DFT results

Q: What does r2SCAN+rVV10 give for the short-circuited Ir/PbZr0.5Ti0.5O3/Ir heterostructure (tetragonal P4mm film, all layers (001)-oriented) (16 cation planes thick, ending in (Zr,Ti)O2 below and PbO above, ordered alloy, fcc Ir strained to fit the film, abrupt single-domain model) (remark: not checked against measurements; a band edge is near the Fermi level in r2SCAN+rVV10, so carriers may spill into the film; such voltages were far off in lab checks, mostly with the wrong sign)?
A: The built-in potential Vbi (n-type Schottky barrier at the top electrode minus that at the bottom, at D = 0) is 0.77 V.

Task: estimate the rev-vdW-DF2 result for H* on Si-terminated TaSi2(10-12) with F preadsorbed at a coverage of 19.6 nm⁻² (1.53 nm² cell) (remark: the surface itself rearranges; the layer rearranges into a lower form than its reference; an adsorbed state may be short-lived; the layer has a lower arrangement that the search missed; may include a further rebuilding of the surface).
Answer: net Bader charge of the adsorbate -0.56 e, work function shift upon adsorption -0.08 eV and ω_max of the adsorbate (harmonic) 1673 cm⁻¹

Task: estimate the r2SCAN with half a core hole result for an O atom (neighbours Ga at 1.93 Å (which has 4 O), Zn at 1.97 Å (4 O), Ga at 2.00 Å (4 O), In at 2.21 Å (5 O); 2.47 Å from the defect) at an O vacancy (charge +2; the missing O was bonded to 2 In, 1 Ga and 1 Zn; nearest metals Ga at 2.0 Å, In at 2.1 Å, Zn at 2.2 Å, In at 2.2 Å and In at 3.4 Å) in amorphous In-Ga-Zn oxide (In:Ga:Zn = 3:2:1) (remark: such values missed their lab check; a learned potential made the glass).
Answer: oxygen K-edge absorption threshold shift ΔE relative to the same atom in the absence of the defect 0.21 eV and shift in the center of gravity of the O K-edge absorption relative to the same atom without the defect -0.13 eV

Q: What does r2SCAN+rVV10 give for the etch step (*N)2(*NH)SiF + CF4(g) → (*N)2SiF2 + *NH(CF3) (CF4 breaking the Si-N back bond (to *NH)) on F/NH-terminated β-Si3N4(0001) (6.0 F/nm², 6.0 NH/nm²) (1.50 nm² cell)?
A: The bond length d_Si–F in the product for the bond formed in the reaction is 1.60 angstrom and the bond length d_N–C in the product for the bond formed in the reaction is 1.44 angstrom.

Task: estimate the r2SCAN ΔSCF on r2SCAN+rVV10 geometries result for a C atom (in C8H20N2Si; bonded to N and 3 C; C-N 1.49 Å, C-C 1.53 Å) of reacted SiH2(NHtBu)2 (split into C8H20N2Si (on Ir) and 2 × H (on Ir)) on uncovered (111) face of iridium (coverage 0.63 per nm²) (remark: its lab check passed, but had no case like this; other products may be lower; a charge-transfer final state, so the main line may lie higher).
Answer: C 1s BE (vs. EF, one-point calibration to experiment) 285.70 eV

Q: What does HSE06 on r2SCAN+rVV10 geometries give for wurtzite GaN co-doped with Zn (25% of cation sites) and W (8.33% of cation sites) (stress-free, one quasi-random Ga32Zn12W4N48 cell, uniform polarization reversal through the layered hexagonal structure) (remark: an electronic state is unsure; a structure has almost no gap, so the k-mesh may be too coarse)?
A: The theoretical band gap (at the transition state) is 0.41 eV.

Q: What does DFT (r2SCAN) give for interstitial Cl in WC [P-6m2] (most stable site, Cl takes a site of C and pushes that atom out, Cl next to 6 W and 9 C, host C displaced off the lattice sites)?
A: The closest Cl-W contact is 2.33 angstrom, the closest Cl-C contact is 2.84 angstrom and the off-center displacement of Cl from the vacancy at the nearest ideal C site is 0.05 angstrom.

Q: What does HSE06 on r2SCAN geometries give for SiGe (F-43m) with O on 6.25% of the Ge sites (1.5×10²¹ cm⁻³) (ordered alloy, periodic array of neutral dopants, at the undoped r2SCAN lattice, site symmetry mm2, no spin-orbit coupling) (remark: not checked against measurements; the host is distorted throughout the cell)?
A: The conduction valley offset ΔEL from the band edge (undoped host) is 0.426 eV.

Q: What does DFT (r2SCAN) give for Bi_Cd in zinc-blende cadmium sulfide [F-43m]?
A: The QTAIM charge of the Bi atom with the defect in the +1 charge state is 1.33 e.

Task: estimate the hybrid DFT (HSE06) result for interstitial H close to the interface of HfO2 on the In-terminated (001) surface of InP (4.5 Å into the InP from interface 2, the lower cation-terminated (001) face of InP against HfO2, bonded to 1 H at charge +1, bonded to 1 In at charge -1) (remark: one site in one model; this method missed its lab check).
Answer: isotropic In-115 hyperfine coupling constant of the atom with the largest spin density, charge state 0 4385.9 MHz

Q: What does HISS give for the O_i–Zr_Si pair in α-quartz silica (net spin 0 μB at charge 0 and 1 μB at charge -1) (remark: this method missed its lab check)?
A: The (-/0) acceptor level above the valence band is 4.43 eV and the (-/0) acceptor level below the conduction band is 4.55 eV.

Q: What does r2SCAN+rVV10 with HSE06 band edges give for Hf_Al in ordered Ga0.5Al0.5Sb [P-4m2] (an ordered alloy) (remark: such peaks were too low in GaN; this method missed its lab check on levels)?
A: The peak emission energy Eem for hole capture at charge 0 (if radiative) is 0.78 eV.

Q: What does r2SCAN+rVV10 give for the ligand transfer F* + Al(CH3)3 → CH3* + AlF(CH3)2, which hands CH3 to a top Hf atom (originally bonded to 6 F) on HfOF2 in amorphous form (1.39 nm² cell) (remark: one site of one small amorphous model)?
A: The bond distance of the new C–Hf bond in the final state is 2.16 angstrom.

Task: estimate the r2SCAN+rVV10 result for lanthanum and vanadium co-doped tetragonal-phase ZrO2 (P42/nmc), at 9.38% and 9.38% of cation sites, respectively (stress-free, one quasi-random Zr26La3V3O64 cell) (remark: the tetragonal cell is distorted, and is tetragonal only on average).
Answer: mean BEC of La 4.34 e, mean BEC of Zr 5.47 e, mean BEC of V 4.92 e and mean BEC of O -2.66 e

Task: estimate the HSE06 ΔSCF on r2SCAN geometries result for the H_i–Zr_La pair in hexagonal lanthanum oxide [P-3m1] (charge 0, on the O site with 4 La at 2.37 to 2.45 Å, atom: O with 1 Zr at 2.20 Å and 5 La at 2.62 to 3.24 Å, 2.2 Å from the defect) (remark: such values missed their lab check).
Answer: O 1s binding energy shift with respect to the corresponding site in the pristine bulk 0.46 eV and O 1s core-level binding energy shift relative to the average over O sites in the perfect crystal 0.20 eV

Task: estimate the PBEsol ΔSCF on HSE06 geometries result for an Al atom (bonded to 4 As at 2.44 to 2.47 Å; 3.2 Å from the defect's centre; 3.5 Å into the Al0.25Ga0.75As from the interface) at interstitial H (charge +1; 5.6 Å into the Al0.25Ga0.75As from the interface) in a stack of coherent epitaxial film of Al0.25Ga0.75As on the (001) surface of GaAs (remark: atoms' shifts narrowly missed their lab check; one small model of the interface; the alloy is an ordered stand-in; the frozen core made Al's shifts 12% off in test molecules).
Answer: shift in the aluminum 2p core-electron binding energy from its mean inside the pristine Al0.25Ga0.75As 0.24 eV, initial-state contribution to the Al 2p core-level shift relative to the mean line position inside defect-free Al0.25Ga0.75As 0.25 eV and Al 2p core-level shift due to final-state screening, measured from the interior average of the Al0.25Ga0.75As with the defect absent -0.01 eV

Task: estimate the HISS result for Y_Si in 4H-silicon carbide [P63mc] (on the quasi-cubic site of Si, net spin 0 μB at charge +1 and 1 μB at charge 0) (remark: the spin is unsure; may be a broken-symmetry spin state; such values missed their lab check).
Answer: Franck–Condon shift dFC in charge state +1, from the geometry of charge state 0 0.51 eV, Huang–Rhys factor on the q = +1 potential energy surface, starting from the q = 0 structure 12, ħΩ (charge +1, +1/0 configuration coordinate) 38 meV, Franck–Condon shift dFC in charge state 0, from the geometry of charge state +1 0.52 eV, Huang–Rhys factor on the q = 0 potential energy surface, starting from the q = +1 structure 12 and ħΩ (charge 0, +1/0 configuration coordinate) 39 meV

Q: What does r2SCAN+rVV10 give for clean CoSi2(111) (Si-Co-Si trilayer at the surface) after uptake of 16.4 Br/nm² (1.10 nm² cell) (remark: a rebuilt layer, which a real surface needn't reach; r2SCAN+rVV10's magnetism here may be an artefact)?
A: The back-bond scission count per cell is 18.

Task: estimate the r2SCAN+rVV10 result for (Ba, Nb) co-doped monoclinic Hf0.5Zr0.5O2 (P21/c) with 6.25% Ba and 12.5% Nb on the cation sites (stress-free, one quasi-random Hf13Zr13Nb4Ba2O64 cell) (remark: not checked against measurements; the monoclinic phase is strongly distorted).
Answer: E − E_Pca2_1 -41.7 meV per formula unit

Q: What does r2SCAN+rVV10 give for the hydroxylated monoclinic ZrO2(001) surface bearing 7.5 bridging OH/nm², after 0.9 OH/nm² were substituted by F (1.07 nm² cell)?
A: The modification-induced vacuum level shift, measured against the potential deep inside the slab is 0.13 eV.

Task: estimate the ωB97X-D3(BJ) result for the gas-phase protolysis MoH2(EtCp)2 + HCOOH → MoH(EtCp)2(HCOO) + H2.
Answer: reaction entropy ΔSr (298 K, 1 bar) -63.4 J/(mol K) and reaction zero-point energy change ΔE_ZPE -17.2 kJ mol⁻¹

Q: What does B3LYP-D4/C-PCM with no outer waters give for the monoanion [Bi(SO4)2(H2O)6]⁻ in water solution (distorted dodecahedral, singlet, ligand bound by 2 sulfuryl O; ligand, in any protonation state: sulfate)?
A: The shortest bond length from Bi to the ligand's sulfuryl O is 2.438 Å, the longest bond length from Bi to the ligand's sulfuryl O is 2.466 Å, the shortest bismuth–water bond length is 2.403 angstrom and the largest Bi–Ow bond distance is 2.617 angstrom.

Q: What does HSE06 on r2SCAN geometries give for a Zn atom (bonded to 4 O; 3.31 Å from the defect) at an O vacancy holding two H (charge 0; as two H on metals; the missing O was bonded to 1 Ga and 3 Zn; nearest metals Ga at 1.7 Å, Zn at 2.2 Å, Zn at 2.4 Å, Zn at 2.5 Å and Zn at 3.3 Å) in amorphous Ga-Zn oxide (Ga:Zn = 1:2) (remark: such values missed their lab check; a learned potential made the glass; includes a lasting rearrangement of the glass)?
A: The C_Q(⁶⁷Zn) is -13.7 MHz.

Q: What does r2SCAN+rVV10 give for the reaction Sn-O + CH3OH → Sn-OCH3 + H-O of one molecule with one Sn-O bond in amorphous SnO2 network (at one 2.13 Å bond picked as typical, with the attacked Sn bonded to 6 O, and the leaving O to 3 Sn at angles of 99° and 105° to the bond) (remark: a learned potential made the glass; other bonds change too; the molecule falls apart with no barrier; the attacked bond doesn't fully break; includes a lasting rearrangement of the glass)?
A: The change in zero-point energy on reaction (from the free molecule and the empty glass) is 0.13 eV.

Q: What does RPBE//rev-vdW-DF2 give for CH2 adsorbed on Si-terminated PtSi(011) (axes b < a < c) carrying 15.8 preadsorbed Si per nm² (1.58 nm² cell) (remark: the same calculation in rev-vdW-DF2 missed its lab check on clean surfaces; the search may have missed a lower arrangement of the layer)?
A: The energy of formation from CH4(g) and H2(g) is 0.75 eV.

Q: What does RPBE on r2SCAN geometries give for the recoil ejection of HfCl from the surface of Cl-substituted a-HfO2 that started with 6.7 OH per nm², with 3.3 Cl per nm² replacing OH (kick along the outward normal to the group HfCl as a whole with ligands that it shared with its neighbours, which has 5 Hf-O, 1 Hf-Cl and 1 Cl-Hf bonds to the surface and whose Hf lies 3.39 Å below the highest atom, 1.19 nm² cell at 0 K) (remark: not checked against measurements; a learned potential made the glass)?
A: The frozen-fragment dissociation energy for loss of neutral HfCl is 18.29 eV.

Task: estimate the DFT (r2SCAN) result for La on Al's site in Ti2AlN [P63/mmc].
Answer: La Bader charge -0.15 e, La magnetic moment 0 μB, defect relaxation volume 11.5 Å³, closest La-Ti contact 2.86 angstrom and closest La-Al contact 3.11 angstrom

Task: estimate the DFT (r2SCAN) result for Pd_Te in α-tellurium dioxide [P41212] (remark: this charge state isn't settled).
Answer: minimum Pd–O interatomic distance in charge state 0 1.93 angstrom, off-centre displacement of the Pd atom at charge 0 0.23 angstrom, minimum Pd–O interatomic distance in charge state -1 1.96 angstrom, off-centre displacement of the Pd atom at charge -1 0.44 angstrom, minimum Pd–O interatomic distance in charge state -2 2.02 angstrom and off-centre displacement of the Pd atom at charge -2 0.62 angstrom

Task: estimate the r2SCAN+rVV10//rev-vdW-DF2 result for CH3CH(CH3)OH* on hfac-precovered Ru(0001) (1.3 hfac/nm²) (1.59 nm² cell, hfac: hexafluoroacetylacetonate) (remark: the same calculation in rev-vdW-DF2 missed its lab check on clean surfaces; the clean surface's cell may differ in width).
Answer: change in E_ads with respect to the pristine surface (positive = less strongly bound) -0.45 eV

Task: estimate the HSE06 on r2SCAN geometries result for an In atom (with a share of the trapped electrons; neighbours O at 2.11, 2.23, 2.24, 2.25 and 2.41 Å; nearest metal In at 2.93 Å; 1.97 Å from the defect) at an O vacancy (charge 0; the missing O was bonded to 2 In and 1 Ga; nearest metals In at 1.5 Å, In at 2.0 Å, Ga at 2.1 Å, Ga at 3.2 Å and Zn at 3.4 Å) in amorphous indium gallium zinc oxide with an atomic ratio of In:Ga:Zn = 2:1:2 (remark: such values missed their lab check, which had only other elements; a learned potential made the glass).
Answer: quadrupole coupling constant C_Q of ¹¹⁵In 215 MHz and asymmetry ηQ of the quadrupole coupling tensor 0.48

Q: What does RPBE//r2SCAN+rVV10 give for the reaction Zn* + 2 Cl* + SMe2(g) → Zn vacancy + ZnCl2(SMe2)(g) at a top Zn atom (originally bonded to 4 Cl) on (100) face of ZnCl2 in the δ phase (1.82 nm² cell) (remark: not checked against measurements)?
A: The energy change of the overall reaction per etched atom is 0.72 eV.

Task: estimate the ωB97X-D3(BJ) result for the gas-phase abstraction Co(EtCp)2 + CH3 → Co(cyclo[C(CH2CH2)CHCHCHCH])(EtCp) + CH4.
Answer: S(TS) − S(separated reactants) at 298 K and 1 bar on the triplet path -137.0 J/(mol K) and zero-point vibrational energy (ZPVE) contribution to the enthalpy of activation from the isolated reactants on the triplet surface -3.3 kJ mol⁻¹